[HSE06] non-crystalline SiO₂ layer over a non-crystalline InGaZnO₄ underlayer, Ga atom (bonded to 5 O at 1.80 to 2.19 Å; 4.1 Å from the defect's centre; 0.9 Å into the amorphous InGaZnO4 from the interface) at C on O's site with added H (charge +7; 4.5 Å into the amorphous InGaZnO4 from the interface) in a stack (remark: one small model of the interface; includes a wider rearrangement of the stack; an unsure alignment; atoms move off their sites): ground-state Ga partial charge from intrinsic atomic orbitals = 1.16 e